According to rev-vdW-DF2, an ordered monolayer of the alkene C12H7F17 (Ge-H* + R-CH=CH2 → Ge-CH2CH2R*, R = 1H,1H,2H,2H-perfluorodecyl) on H-passivated Ge(111) surface with one H per top-layer Ge (2.41 molecules per nm², 1 per cell) (remark: not checked against measurements) has a grafting energy per molecule from the vapour onto the ungrafted surface (favourable when negative) of -1.85 eV and a ΔE_rxn per unit area (vs uncoated surface + gas, negative if exothermic) of -4.4 eV/nm². At the rev-vdW-DF2 level, an ordered monolayer of the phosphonic acid C6H2F5O3P (R-PO(OH)2 → RPO3H* + ½ H2, R = pentafluorophenyl) on clean Ag(111) (2.78 molecules per nm², 1 per cell) (remark: not checked against measurements) shows a grafting energy per molecule from the vapour onto the ungrafted surface (favourable when negative) of -1.35 eV, a ΔE_rxn per unit area (vs uncoated surface + gas, negative if exothermic) of -3.8 eV/nm² and a substrate work function before coating of 4.77 eV. According to BEEF-vdW on rev-vdW-DF2 geometries, an ordered monolayer of the carboxylic acid C11H5F17O2 (R-COOH → RCOO* + ½ H2, R = 1H,1H,2H,2H-perfluorodecyl) on clean Pd(111) (2.54 molecules per nm², 1 per cell) (remark: not checked against measurements; r2SCAN+rVV10's magnetism here may be an artefact; without spin, though the layer may be magnetic) has a grafting energy per molecule from the vapour onto the ungrafted surface (favourable when negative) of -0.64 eV. According to BEEF-vdW on rev-vdW-DF2 geometries, an ordered monolayer of the carboxylic acid C12H24O3 (R-COOH → RCOO* + ½ H2, R = 11-hydroxyundecyl) on clean Al(111) (3.63 molecules per nm², 1 per cell) (remark: not checked against measurements; a thicker slab binds a little more weakly) has a grafting energy per molecule from the vapour onto the ungrafted surface (favourable when negative) of -2.48 eV. According to BEEF-vdW on rev-vdW-DF2 geometries, an ordered monolayer of the carboxylic acid C8H8O2 (R-COOH → RCOO* + ½ H2, R = benzyl) on clean Ru(0001) (3.97 molecules per nm², 2 per cell) (remark: not checked against measurements) has a grafting energy per molecule from the vapour onto the ungrafted surface (favourable when negative) of -1.34 eV and a substrate work function before coating of 5.24 eV. According to optB88-vdW on rev-vdW-DF2 geometries, an ordered monolayer of the alkyne C10H18 (R-C≡CH → RCC* + ½ H2, R = octyl) on bare (110)-oriented NiAl surface (3.46 molecules per nm², 2 per cell) (remark: not checked against measurements) has a grafting energy per molecule from the vapour onto the ungrafted surface (favourable when negative) of -1.82 eV. At the BEEF-vdW on rev-vdW-DF2 geometries level, an ordered monolayer of the sulfonic acid C6H6O3S (R-SO3H → RSO3* + ½ H2, R = phenyl) on clean Ta(110) (3.72 molecules per nm², 2 per cell) (remark: not checked against measurements; a ring has leant over, and binds through its carbons) shows a grafting energy per molecule from the vapour onto the ungrafted surface (favourable when negative) of -2.80 eV. According to optB88-vdW on rev-vdW-DF2 geometries, an ordered monolayer of the amine C6H7N (R-NH2 → RNH2*, R = phenyl) on bare GaN(10-10) (2.43 molecules per nm², 2 per cell) (remark: not checked against measurements; protons moved, so the layer isn't quite the equation's product) has a grafting energy per molecule from the vapour onto the ungrafted surface (favourable when negative) of -2.68 eV. At the rev-vdW-DF2 level, an ordered monolayer of the alcohol C8H18O (R-OH → RO* + ½ H2, R = octyl) on bare Pt(111) (3.75 molecules per nm², 1 per cell) (remark: not checked against measurements) shows a grafting energy per molecule from the vapour onto the ungrafted surface (favourable when negative) of -0.28 eV, a ΔE_rxn per unit area (vs uncoated surface + gas, negative if exothermic) of -1.1 eV/nm² and a substrate work function before coating of 5.99 eV. At the optB88-vdW on rev-vdW-DF2 geometries level, an ordered monolayer of the phosphonic acid C6H7O3P (R-PO(OH)2 → RPO3H* + H*, R = phenyl, H* on a surface anion) on adsorbate-free rutile-type SnO₂(110) (4.66 molecules per nm², 2 per cell) (remark: not checked against measurements; sensitive to the slab's thickness; not every molecule is bonded to the surface; protons moved, so the layer isn't quite the equation's product) shows a grafting energy per molecule from the vapour onto the ungrafted surface (favourable when negative) of -3.01 eV. According to BEEF-vdW on rev-vdW-DF2 geometries, an ordered monolayer of the thiol C18H38S (R-SH → RS* + ½ H2, R = octadecyl) on bare CoSi2(111), ending in a Si-Co-Si trilayer (4.1 molecules per nm², 2 per cell) (remark: not checked against measurements) has a grafting energy per molecule from the vapour onto the ungrafted surface (favourable when negative) of -2.27 eV and a substrate work function before coating of 5.37 eV. According to r2SCAN+rVV10 on rev-vdW-DF2 geometries, an ordered monolayer of the thiol C11H25NS (R-SH → RS* + H*, R = 11-aminoundecyl, H* on a surface anion) on adsorbate-free rutile-type TiO₂(110) (5.23 molecules per nm², 2 per cell) (remark: not checked against measurements; sensitive to the slab's thickness; not every molecule is bonded to the surface; protons moved, so the layer isn't quite the equation's product) has a grafting energy per molecule from the vapour onto the ungrafted surface (favourable when negative) of -1.68 eV. According to rev-vdW-DF2, an ordered monolayer of the sulfonic acid C12H26O3S (R-SO3H → RSO3* + H*, R = dodecyl, H* on a surface anion) on bare (110)-oriented RuO₂ surface (3.4 molecules per nm², 2 per cell) (remark: not checked against measurements; r2SCAN+rVV10's magnetism here may be an artefact; without spin, though the layer may be magnetic) has a grafting energy per molecule from the vapour onto the ungrafted surface (favourable when negative) of -3.43 eV and a ΔE_rxn per unit area (vs uncoated surface + gas, negative if exothermic) of -11.7 eV/nm². At the BEEF-vdW on rev-vdW-DF2 geometries level, an ordered monolayer of the alkyne C12H5F17 (R-C≡CH → RCC* + ½ H2, R = 1H,1H,2H,2H-perfluorodecyl) on bare TiN(100) (3.2 molecules per nm², 2 per cell) (remark: not checked against measurements) shows a grafting energy per molecule from the vapour onto the ungrafted surface (favourable when negative) of -1.12 eV and a substrate work function before coating of 3.14 eV. According to BEEF-vdW on rev-vdW-DF2 geometries, an ordered monolayer of the aminosilane C22H49NSi (O-H* + R-SiMe2(NMe2) → O-SiMe2R* + HNMe2, R = octadecyl) on hydroxylated wurtzite ZnO(0001), with 5.6 bridging OH per nm² (2.77 molecules per nm², 1 per cell) (remark: not checked against measurements; the polar slab has an unscreened field) has a grafting energy per molecule from the vapour onto the ungrafted surface (favourable when negative) of -1.82 eV. At the rev-vdW-DF2 level, an ordered monolayer of the alkyne C6H10 (R-C≡CH → RCC* + ½ H2, R = butyl) on bare Ir(111) (4.49 molecules per nm², 2 per cell) (remark: not checked against measurements; a thicker slab probably binds a little more strongly) shows a grafting energy per molecule from the vapour onto the ungrafted surface (favourable when negative) of -1.84 eV and a ΔE_rxn per unit area (vs uncoated surface + gas, negative if exothermic) of -8.2 eV/nm².